Simulation summary

compound	case	theory	remark	result
Al(111) (clean)	band of the symmetric Ru-C stretch of CH bonded to two C and Ru (one mode per cell) at the reacting site after the step RuCp2 → Ru(C5H5)* + C5H5*, 1.1 nm² cell	r2SCAN+rVV10	the product may have lower forms	mean bond length ⟨r⟩ of the stretching bonds 2.260 Å; Cartesian harmonic force constant k coupling the two atoms along their bond 4.2 eV/Å²
Si(100)-(2×1), with one OH and one H on each dimer, and every OH on the same side of the row	band of the Si-H stretch of SiH bonded to three Si (one mode per cell) at the reacting site after the step O-H* + O-HfCl3* → (O)2HfCl2* + HCl (earlier: HfCl4 binds at O-H and loses Cl as HCl), 1.2 nm² cell	DFT (PBEsol)	the product may have lower forms	mean bond length ⟨r⟩ of the stretching bonds 1.506 Å
(2×2)-O/Ru(0001), 0.25 ML in hcp hollow sites	band of the antisymmetric Ru-O stretch of O bonded to C and three Ru (one mode per cell) at the reacting site after the step MeOH → OMe* + H* (MeOH dissociates at a bond to H), 1.0 nm² cell	rev-vdW-DF2	the product may have lower forms	mean bond length ⟨r⟩ of the stretching bonds 2.142 Å
SiO2(101) (α-cristobalite, 4.9 single silanols/nm²)	band of the C-H stretch of CH2 bonded to C and N (mixed with the antisymmetric C-H stretch of CH2 bonded to two C; the highest in wavenumber of 3 such; one mode per cell) at the reacting site after the step O-H* + SiMe3(NC4H8) → O-SiMe2(NC4H8)* + CH4, 1.6 nm² cell	r2SCAN+rVV10	the product may have lower forms	mean bond length ⟨r⟩ of the stretching bonds 1.091 Å; Cartesian harmonic force constant k coupling the two atoms along their bond 30.7 eV/Å²; participation of the named motion in the band 77 %